{"formula": "MoWTe4", "sg": "P-6m2", "case": "sheared by +3.6% between the [1-100] and [0001] axes", "xc": "rev-vdW-DF2", "avg. NN distance r_NN [angstrom]": 2.730, "minimum first-shell coordination distance d_min of Mo [angstrom]": 2.727, "distance from molybdenum to the furthest atom in its first coordination sphere [angstrom]": 2.735}
{"formula": "AlGa2P2As", "sg": "P3m1", "case": "keeping the In2AlP2As lattice", "xc": "GGA-PBE", "avg. NN distance r_NN [angstrom]": 2.525, "⟨d_NN⟩ (Ga site, 4-fold coordination) [angstrom]": 2.559}